CdSb2Zn2 [No. 164] by r²SCAN-L => density of electronic states g(E) within roughly 0.4 eV on either side of the Fermi level 0.269 states/eV per atom
HgIn4S2Se [No. 10] by BEEF-vdW => density of electronic states g(E) within roughly 0.4 eV on either side of the Fermi level 0.363 states/eV per atom
AgCo4 [No. 166] by hybrid DFT (HSE06) => density of electronic states g(E) within roughly 0.4 eV on either side of the Fermi level 0.457 states/eV per atom, spin polarization near the Fermi level -55.49 %, largest local spin magnetic moment μ_spin 2.083 Bohr magnetons
Mo5Nb [No. 12] by hybrid DFT (HSE06) => density of electronic states g(E) within roughly 0.4 eV on either side of the Fermi level 0.418 states/eV per atom
AlB2-type B2Nb [No. 191] by WC+SOC => density of electronic states g(E) within roughly 0.4 eV on either side of the Fermi level 0.348 states/eV per atom
Ge2Hf3NZr3 [No. 162], superlattice, 2/2 stacking by HLE17 => density of electronic states g(E) within roughly 0.4 eV on either side of the Fermi level 0.829 states/eV per atom
Ag2Au2Pd [No. 47], superlattice, 1/1 stacking by DFT (LDA) => density of electronic states g(E) within roughly 0.4 eV on either side of the Fermi level 0.329 states/eV per atom
CNb2 [No. 164] by DFT (r2SCAN) => density of electronic states g(E) within roughly 0.4 eV on either side of the Fermi level 0.412 states/eV per atom
PdSbTm [No. 216] by DFT (r2SCAN) => density of electronic states g(E) within roughly 0.4 eV on either side of the Fermi level 1.668 states/eV per atom, spin polarization near the Fermi level -84.12 %, largest local spin magnetic moment μ_spin 1.625 Bohr magnetons
Co4Ni6PdPt [No. 156], superlattice, 1/1 stacking by DFT (LDA) => density of electronic states g(E) within roughly 0.4 eV on either side of the Fermi level 1.320 states/eV per atom, spin polarization near the Fermi level -62.15 %, largest local spin magnetic moment μ_spin 1.745 Bohr magnetons
AuSn [No. 191], superlattice, 2/2 stacking by r²SCAN-L => density of electronic states g(E) within roughly 0.4 eV on either side of the Fermi level 0.495 states/eV per atom
BCW [No. 13], superlattice, 2/2 stacking by DFT-PBEsol => density of electronic states g(E) within roughly 0.4 eV on either side of the Fermi level 0.331 states/eV per atom, isotropic shear modulus μ (Hill approximation) 222.1 GPa, Young's modulus (Voigt–Reuss–Hill average) 552.7 GPa, polycrystalline Poisson's ratio ν (Hill average) 0.244, polycrystalline P-wave velocity 7.133 km s⁻¹, polycrystalline shear wave velocity 4.148 km s⁻¹